First-principles data

crystal & symmetry & theory & ΔE$_f$ [eV atom⁻¹] \\
\hline
Rh$_5$Mo$_4$Mg & P4/mmm & DFT-r2SCAN & -0.23 \\
ScPbKCl$_6$ & P$\bar{3}$1c & r²SCAN+rVV10 & -2.11 \\
K$_2$Co(C$_2$O$_4$)$_2$·6H$_2$O & P2$_1$/c & r²SCAN+U+rVV10 & -1.30 \\
PbSr$_3$S$_4$ & Pmmm & r²SCAN+rVV10 & -2.04 \\